zinc-blende GaP (F-43m), S on P's site next to a vacancy of Ga, charge 0, spin 1, about C3v symmetry, nucleus: P with 3 Ga at 2.34 to 2.36 Å, with the most spin, mean of 3 alike; HSE (remark: the isotropic part lacks core polarization); isotropic component of the phosphorus-31 hyperfine tensor: 245 MHz; axial hyperfine parameter b of phosphorus-31 (with A∥ = a + 2b): 77.3 MHz